Computed values

compound; space group; case; method; remark; log10(D_defect,c / cm² s⁻¹) at 300 °C
molybdenum disilicide; I4/mmm; Mo vacancy; RPBE + transition-state theory with r2SCAN vibrations; "the same calculation in r2SCAN missed its lab check on diffusion in compounds; a lower path may exist; uses lower magnetic states in which it wasn't relaxed; an unusually large prefactor, for which the harmonic approximation is untested"; -58.2